| formula | symmetry | functional | remark | conduction-band effective mass [m₀] |
|---|---|---|---|---|
| Li3Ba2NbN4 | C2/c | LAK | doubtful | 1.04 |